DFT results

When a (100)-oriented surface of Mg2IrSi2 (space group P4/mbm) (6.2 Å film) is calculated with HSE12s+SOC, the D(E) averaged from about 0.2 eV below to about 0.2 eV above EF is 0.385 states/eV per atom.
When neutral Pd_Au (next to 1 Al, 7 Au and 4 Pd) in PdAu3Al (space group C2/m) (30-atom cell) is calculated with DFT (r2SCAN), the D(E) averaged from about 0.4 eV below to about 0.4 eV above EF is 0.300 states/eV per atom.
We ran DFT (PBEsol) on a (11-20)-oriented surface of Ba2CdZnO2S2 (space group P3m1) (6.1 Å film) and found that its surface energy per unit area is 0.5 J/m².
We ran N12-SX on a (100)-oriented surface of Na2AgCl3 (space group I4/mmm) (7.8 Å film) and found that its VBM depth below vacuum is 5.9 eV.
We ran DFT-LDA on Co3NiB4 (space group Cm) (remark: doubtful: it includes the strain energy of another functional's geometry) and found that its CoB–NiB mixing energy (Cmcm endmembers as reference) is -5.355 meV/atom.
When a (001)-oriented surface of FrGaS2 (space group C2/c) (10.9 Å film) is calculated with PET-MAD-S 1.6 (machine-learned potential), the surface energy per unit area is 0.4 J/m².
We ran DFT (r2SCAN) on Pt2Cu (space group P63/mmc) and found that its D(E) averaged from about 0.2 eV below to about 0.2 eV above EF is 0.848 states/eV per atom.
We ran r2SCAN+rVV10 on a (100)-oriented surface of Y2ZnSn (space group P21/m) (11.2 Å film) and found that its D(E) averaged from about 0.2 eV below to about 0.2 eV above EF is 0.968 states/eV per atom.